crystal & symmetry & method & result \\
\hline
RuPtGaAl & Pmmm & r²SCAN & 4p-projected electron count per Ga site in the occupied bands 2.2; normalized first moment of the occupied Ga 4p projected density of states about E$_F$ -5.11 eV; 3p-projected electron count per Al site in the occupied bands 2.0; normalized first moment of the occupied Al 3p projected density of states about E$_F$ -5.18 eV \\
Sr$_3$In$_9$Al$_2$ & #71 & r²SCAN & 5s-projected electron count per In site in the occupied bands 1.2; normalized first moment of the occupied In 5s projected density of states about E$_F$ -5.58 eV; 5p-projected electron count per In site in the occupied bands 2.2; normalized first moment of the occupied In 5p projected density of states about E$_F$ -2.93 eV; 3p-projected electron count per Al site in the occupied bands 2.1; normalized first moment of the occupied Al 3p projected density of states about E$_F$ -3.22 eV \\
La4IrPtAg2 & P2/m & r²SCAN & 5d-projected electron count per Pt site in the occupied bands 8.9; normalized first moment of the occupied Pt 5d projected density of states about E$_F$ -3.85 eV; 4d-projected electron count per Ag site in the occupied bands 9.8; normalized first moment of the occupied Ag 4d projected density of states about E$_F$ -5.29 eV \\
Cu2TiSb & P4/mmm & r²SCAN & 5p-projected electron count per Sb site in the occupied bands 3.8; normalized first moment of the occupied Sb 5p projected density of states about E$_F$ -4.58 eV \\